Task: estimate the r2SCAN result for tetragonal Pb₃S₂Se (No. 123).
Answer: cell parameter a 4.276 angstrom and unit cell dimension c 18.13 angstrom

Q: What does r²SCAN+D3(BJ) give for rhombohedral TaBSe (No. 166)?
A: The cell parameter a is 3.241 angstrom and the unit cell dimension c is 29.50 angstrom.

Q: What does r2SCAN give for Zr_Ta in orthorhombic Ta₂Au (No. 69) (12.5% Zr doping)?
A: The cell parameter a is 3.739 angstrom, the b lattice parameter is 4.311 angstrom, the unit cell dimension c is 13.32 angstrom, the avg. dopant–NN distance (12 neighbors) is 2.963 angstrom and the atomic volume change ΔΩ/Ω0 is 1.903 %.

Task: estimate the r2SCAN result for Ga_Zn (site 4 of 4) in rhombohedral Zn₆SSe₅ (No. 146) (1 of 24 replaced).
Answer: cell parameter a 6.893 angstrom, unit cell dimension c 19.61 angstrom, avg. dopant–NN distance (4 neighbors) 2.553 angstrom and atomic volume change ΔΩ/Ω0 0.978 %